At the DFT-PBEsol level, the (010) surface of FeCoNi (space group Imm2) (5.3 Å film) shows a work function Φ of 4.76 eV. According to rev-vdW-DF2, a 2D form of monoclinic Sn$_{2}$ZrHfS$_{8}$ (space group Pm) (layer number N = 1) has an electron affinity χ of 5.53 eV. At the DFT (r2SCAN) level, a Pb$_\text{Hf}$ center (site 1 of 4) in trigonal NbZrHf$_{4}$N$_{6}$ (space group P3m1) (with 8.33% lead) shows a unit cell dimension a of 3.218 Å, a c lattice constant of 15.77 Å, a mean distance between the dopant and its 6 nearest neighbours of 2.484 Å and a change in cell volume per atom of 2.720 %. According to PET-MAD-S 1.6 (machine-learned potential), the (11$\bar{2}$0) surface of trigonal Cs$_{2}$SnF$_{6}$ (cesium hexafluorostannate) (space group P$\bar{3}$m1) (6.3 Å thick layer) has a surface formation energy of 0.34 J/m². According to DFT-PBEsol, a neutral In-on-Ag antisite in chalcopyrite AgInS2 (space group I-42d) (32-atom cell, from the pure elements) has a defect formation enthalpy ΔH$_{f}$ of 0.93 eV. At the DFT-PBEsol level, a Ga$_\text{Sn}$ center in rhombohedral Si$_{2}$GeSn (space group R3m) (site fraction 1/7) (remark: doubtful) shows an energy of substitution of -0.21 eV. According to PBE+D3(BJ), a S$_\text{Br}$ center in orthorhombic InOBr (indium oxybromide) (space group Pmmn) (with 12.5% sulfur) has a calculated largest energy gap near the Fermi level of 1.395 eV and a calculated gap between the highest occupied and lowest unoccupied levels of 0.342 eV. According to DFT-PBE, a V$_\text{Nb}^{×}$ center in cubic AlMn$_{2}$Nb (space group Fm$\bar{3}$m) (supercell of 32 atoms) has an average outward movement of the atoms coordinating the defect site of -0.102 Å and a displacement d$_{max}$ of the most displaced host atom of 0.102 Å. At the DFT-PBE level, cubic CrV$_{4}$Ta (space group F$\bar{4}$3m) shows a unit cell dimension a of 6.989 Å. According to DFT (LDA), trigonal Hg$_{3}$Cd$_{3}$Se$_{5}$Te (space group P3m1) has a calculated gap between the highest occupied and lowest unoccupied levels of 0.000 eV. At the DFT-PBEsol level, orthorhombic MoWTa (space group Fmm2) shows an electronic density of states near the Fermi level (within about 0.2 eV) of 0.491 states/eV per atom and a ⟨v$_{F}$⟩ of 7.472 10⁵ m/s. According to DFT-PBE, a V$_\text{Ta}^{×}$ center in tetragonal ScSi$_{2}$TaO$_{8}$ (space group I$\bar{4}$m2) (supercell of 48 atoms) (remark: doubtful) has a M$_{tot}$ per cell of 4.999 μB.